{"formula": "orthorhombic LaLuTe3", "sg": "Cmcm, no. 63", "xc": "DFT (PBE)", "theoretical density [g cm⁻³]": 6.97, "energy relative to the most stable decomposition products [meV/atom]": 5, "atomization energy per atom [eV/atom]": 4.59}
{"formula": "YZrNi2", "sg": "P21/m", "xc": "DFT (r2SCAN)", "theoretical density [g cm⁻³]": 6.78, "energy relative to the most stable decomposition products [meV/atom]": 7, "atomization energy per atom [eV/atom]": 5.19, "electronic density of states at the Fermi level N(EF) [per eV per atom]": 0.68}